r2SCAN predicts that HoNiGe₃ (space group #65) has a temperature coefficient of resistivity at 300 K of 0.35 % per K, a volume resistivity at 77 K of 5.3 micro-ohm cm, an electrical resistivity ρ at 300 K of a 8 nm wire oriented along the most favourable of the three axes of 35 micro-ohm cm, a 300 K current-weighted mean free path of conduction electrons of 8.0 nm, a Drude lifetime τD at T = 300 K of 9.5 fs and an electronic thermal conductivity κe at 300 K estimated using the Wiedemann-Franz law of 25 W/m-K.